First-principles data

PBEsol on rescaled r²SCAN geometries gives the O_i–O_i defect pair in Co in Fm-3m (supercell of 108 sites, pair distance 3.66 Å, 1 shared host neighbour, each O with 6 neighbouring Co) (remark: not checked against measurements) an Eb (positive if bound) of -0.078 eV.
HSE06+rVV10 on r²SCAN+rVV10 geometries predicts that one Ru atom on free-standing monolayer GaSe with one Se vacancy in the upper face (remark: the same calculation in r2SCAN+rVV10 missed its lab check) has a binding energy at the global-minimum site with respect to the free atom, positive if bound of 6.82 eV and a most favorable site energy, adatom on the perfect sheet as reference of -5.58 eV.
PBEsol on rescaled r²SCAN geometries gives the Ru_Al–F_Al pair (with F off-center) in Al in Fm-3m (108 atoms in the defect-free supercell) (remark: the same calculation in r2SCAN missed its lab check on indium's pairs in Cu and Ag; takes r2SCAN's k-mesh correction, which is too large for this functional; may include binding to the vacancy beside F; may not be converged with the k-mesh) a binding energy (most stable structure identified, positive for attraction and negative for repulsion) of 0.195 eV.
DFT (r2SCAN) predicts that the Ti_Al + F_i defect complex in CuAl2 in I4/mcm (θ phase structure, 96-site supercell, 3.23 Å apart, sharing no host neighbours, F beside 2 Al) (remark: not checked against measurements; the interaction reaches far, so further shells and periodic images may matter) has an Eb (positive if bound) of -0.080 eV.